DFT results

According to PBEsol, CaPd4O8 (R-3m) (+3% biaxial strain in the (0001) plane) (remark: doubtful: the average over energy may be far from the value at the Fermi level itself, and can even change the other way) has a DOS near E<sub>F</sub> (about ±0.4 eV) of 0.722 states/eV per atom.

According to MACE-MPA-0 (machine-learned potential), the indium cobalt sulfide InCoS<sub>2</sub> (R-3m) has an elastic constant C<sub>44</sub> of 7.84 GPa, an isotropic Poisson ratio (VRH) of 0.357, a polycrystalline longitudinal sound velocity of 3.541 km s⁻¹, a v<sub>t</sub> (polycrystal) of 1.672 km s⁻¹ and a Debye temperature Θ<sub>D</sub> from the average sound velocity of 208.7 K.

According to vdW-DF2, KRbMnF5 (Pmmm) has a largest single-site spin moment (m<sub>max</sub>) of 3.590 μ_B.

At the r²SCAN level, the Cr-Ru compound Cr<sub>7</sub>Ru (I4/mmm) (remark: doubtful) shows an enthalpy of formation of 0.06 eV per atom.

At the r²SCAN level, the Dy-Lu-Ni-Ga compound DyLuNi<sub>2</sub>Ga<sub>4</sub> (Amm2) (remark: not the ground state) shows a DOS near E<sub>F</sub> (about ±0.2 eV) of 0.655 states/eV per atom, a spin polarization near the Fermi level of -46.05 % and a largest single-site spin moment (m<sub>max</sub>) of 4.843 μ_B.

According to PBEsol, Sc<sub>2</sub>Al<sub>3</sub>BN<sub>6</sub> (R3) ((0001) plane strained biaxially by +3%) has a lattice parameter along the a axis of 5.644 Å, a cell parameter along the c axis of 14.11 Å, a crystal density of 3.401 g/cm3, a mean NN distance of 1.815 Å, a shortest center-to-vertex distance in the B coordination polyhedron of 1.609 Å and a largest B–ligand distance in the first coordination shell of 1.732 Å.

At the LDA level, SnSeTe (C2/m) ((100) plane strained biaxially by +0.5%) (remark: doubtful: the average over energy may be far from the value at the Fermi level itself, and can even change the other way) shows a DOS near E<sub>F</sub> (about ±0.2 eV) of 0.419 states/eV per atom.

According to rVV10, C<sub>4</sub>H<sub>20</sub>B<sub>4</sub>Br<sub>2</sub>N<sub>2</sub>O<sub>6</sub> (P-1) (pressurized to 3 GPa) (remark: doubtful) has a directional harmonic mean hole mass ⟨1/m<sub>h</sub>*⟩⁻¹ of 3.777 m_0.

According to HSE06+D3(BJ), WMo2TaSe8 (P3m1) has a theoretical band gap E<sub>g</sub> of 0.00 eV.

According to rVV10, C<sub>6</sub>H<sub>18</sub>BGaO (P2<sub>1</sub>/c) (pressurized to 0.5 GPa) has a directional harmonic mean hole mass ⟨1/m<sub>h</sub>*⟩⁻¹ of 3.736 m_0.

According to r²SCAN, InYSe2 (C2/c) has a DOS near E<sub>F</sub> (about ±0.2 eV) of 0.291 states/eV per atom.

At the PBEsol level, the La-Zn-Al compound La<sub>2</sub>Zn<sub>5</sub>Al<sub>3</sub> (P-4m2) (remark: without LO-TO splitting) shows an ω<sub>max</sub>(Γ) of 335 cm^-1.